When the C_Si–H complex near the interface between SiO2 and the polar faces of 4H-SiC (interface 2 (SiO2 on the carbon face, (000-1), of 4H-SiC), 3.8 Å into the 4H-SiC) is calculated with r²SCAN (remark: one site in one model; shallow levels aren't counted; the passivant doesn't stay bonded at the defect), the stable charge state at the VBM of 4H-SiC is 1 e and the lowest-formation-energy charge state at the 4H-SiC conduction band minimum is -1 e. We ran rev-vdW-DF2 on the band of the symmetric C-H stretch of CH3 bonded to N (one mode per cell) at the reacting site after the step SiMe3(NMe2) → SiMe3* + NMe2* on Ru(0001), with a quarter layer of O in hcp hollows (2×2) (1.0 nm² cell) (remark: such values missed their lab check in r2SCAN+rVV10; the product may have lower forms) and found that its harmonic frequency is 2886 cm-1. We ran optB88-vdW//rev-vdW-DF2 on CH2C(O)CHC(CH)O* + O* → CHC(O)CHC(CH)O* + OH* on Ir(100) (remark: the same calculation in rev-vdW-DF2 missed its lab check) and found that its activation energy Ea (reference: reactants adsorbed separately) is 1.23 eV. When a Si dangling bond (backed by two O and one Si) with added Br near the interface of SiO2 on Si0.75Ge0.25(110) strained to Si (1.4 Å from interface 1 on the amorphous SiO2 side) is calculated with HISS (remark: one site in one model; the site was built around H, so may be tight; a lower structure may be missing; not checked against measurements), the passivation energy referenced to molecular Br2 (negative = exothermic, EF at mid-gap of Si0.75Ge0.25) is -2.16 eV and the passivation energy using HBr, liberating 1/2 H2, negative when exothermic, with EF at gap centre of Si0.75Ge0.25 is -1.60 eV. When manganese cluster (n = 6) on a bare GaN(10-10) substrate (lowest total energy among the structures sampled, no cluster-surface reaction) is calculated with rev-vdW-DF2 (remark: the same calculation in r2SCAN+rVV10 missed its lab check; the intact adatom is only metastable; a larger cell may hold a lower, longer shape; the flat form isn't level), the average adatom–adatom binding energy per atom of the cluster, isolated-adatom reference (positive = attractive) is 0.46 eV and the adatom detachment energy (one atom, final state an isolated adatom) is 0.30 eV. We ran r2SCAN molecular dynamics on the recoil ejection of ZnCl from the surface of HCl-modified (5.2 nm⁻²) reconstructed a-InGaZnO4 surface with OH (ZnCl given 4.243 eV along the outward surface normal as one unit, bound to the surface by 1 Zn-O and 2 Zn-Cl bonds, Zn 1.47 Å beneath the top atom, 1.16 nm² cell, T = 0 K, one MD run) (remark: a learned potential made the glass) and found that its ΔE_pot at 19.3 fs is 0.66 eV, its ΔE_pot at 40.3 fs is 1.57 eV, its ΔE_pot at 65.8 fs is 2.26 eV, its ΔE_pot at 106.3 fs is 2.76 eV, its ΔE_pot at 154.3 fs is 2.94 eV and its ΔE_pot at 223.3 fs is 2.67 eV. When dissociation of NO* into N* and O* on the Al-terminated ZrAl3(110) surface of the D0₂₃ phase is calculated with rev-vdW-DF2, the stretched N-O bond length in the TS geometry (bond breaking) is 1.72 Å, the magnitude of the imaginary vibrational wavenumber at the saddle point, slab kept rigid is 505 cm-1, the total net Bader charge of the adsorbed species in the TS geometry is -2.62 e and the zero-point energy contribution to the forward activation barrier is -0.05 eV. When the reaction Te (adatom) + Si (top layer) → Te (top layer) + Si (adatom) (an adatom's exchange into the top layer) on adsorbate-free Si0.75Ge0.25(001)-(2×1) with its in-plane lattice constrained to that of Si (−1.0%) (slab model with a 2.36 nm² lateral cell) is calculated with transition-state theory on rev-vdW-DF2//r2SCAN+rVV10 (remark: not checked against measurements; a bare dimer is flat rather than buckled in some state; one random arrangement of the alloy; this method's largest rise lies between other states), the log10 of the rate constant in s⁻¹ from an intermediate at 400 °C is 0.5, the log10 of the rate constant in s⁻¹ from an intermediate at 600 °C is 3.3, the log10 of the rate constant in s⁻¹ from an intermediate at 800 °C is 5.2 and the log10 of the rate constant in s⁻¹ from an intermediate at 1000 °C is 6.4. When N diffusion into the Si-terminated (112) surface of tetragonal WSi2 (most weakly bound N adatom at a coverage of 4.8 atoms/nm² (4 per cell), the rest remaining adsorbed, from its most stable surface site to its most stable subsurface site within 2.15 Å of the surface) is calculated with RPBE on rescaled rev-vdW-DF2 geometries (remark: not checked against measurements; the saddle leads to a state with a displaced host atom), the overall activation barrier Ea (not ZPE-corrected) is 1.91 eV. When gaseous GaCpCl2 (name: dichloro(cyclopentadienyl)gallium) is calculated with binary-encounter-Bethe (BEB) theory on G0W0 levels//ωB97X-D3(BJ) (remark: not checked against measurements), the total cross section for ionization by electron impact at 70 eV is 21.1 Å², the total cross section for ionization by electron impact at 100 eV is 20.4 Å², the total cross section for ionization by electron impact at 200 eV is 16.2 Å², the total cross section for ionization by electron impact at 500 eV is 9.68 Å² and the total cross section for ionization by electron impact at 1000 eV is 5.95 Å². We ran BEEF-vdW on rev-vdW-DF2 geometries on an ordered monolayer of the amine C6H7N (R-NH2 → RNH2*, R = phenyl) on clean rutile TiO2(110) (remark: this kind of calculation missed its lab check; sensitive to the slab's thickness; at one density or more, not every molecule is bonded to the surface) and found that its packing density with the lowest energy per molecule among 2.61, 3.49 and 5.23 is 2.61 molecules/nm². When S on O's site next to S on O's site in monoclinic HfO2 (space group P21/c) (charge -1, spin 1/2, on the O site with 3 Hf at a mean 2.08 Å and the O site with 3 Hf at a mean 2.08 Å, about C1 symmetry, nucleus: S with 4 Hf at 2.43 to 2.89 Å and 4 O at 2.65 to 2.74 Å, part of the defect, 2.45 Å from the atom with the most spin) is calculated with PBEsol on HSE06 geometries, the net spin within the atom's Voronoi cell is 0.008 electrons. When the etch step (*C)2(*CF)CF + F(g) → (*C)2CF2 + *CF• (F• breaking the C-C dimer bond) on diamond(100)-(2×1), with one F on each dimer atom (1.01 nm² cell) is calculated with r2SCAN+rVV10, the qTS(F) of the reacting atom (Bader) is -0.44 e. We ran r2SCAN+rVV10 on the band of the antisymmetric C-H stretch of CH3 bonded to N (the higher in wavenumber of 2 such; 10 modes per cell) at the reacting site after the step Hf(NMe2)4 → Hf(NMe2)3* + NMe2* on bare aluminum (111) substrate (computational cell 1.1 nm² in area) (remark: not checked against measurements; the product may have lower forms) and found that its out-of-plane IR intensity per cell is 46 km/mol. When CF3COOH/m-ZrO2(-111) (clean surface) (intact molecule, surface coverage 0.75 nm^-2) is calculated with rev-vdW-DF2//r2SCAN+rVV10 (remark: not checked against measurements; at best metastable, as a reacted form is lower in r2SCAN+rVV10; a bond of the surface opens), the energy of adsorption, negative when adsorption is favorable is -1.81 eV. We ran HSE06 on the oxygen vacancy adjacent to zinc replacing gallium (V_O–Zn_Ga) in β-gallium(III) oxide (space group C2/m) (most stable geometry for each charge state) (remark: not checked against measurements) and found that its algebraically smallest eigenvalue of Pij, the elastic dipole tensor, in the +1 charge state with EF at the valence-band edge (positive if the crystal expands) is 1.8 eV, its intermediate principal component of the defect elastic dipole in charge state +1, Fermi energy at the valence-band maximum, positive for a defect that expands the host is 6.7 eV and its most positive principal value of the elastic dipole tensor for charge state +1, Fermi level pinned at the VBM (positive for an expansive defect) is 8.0 eV.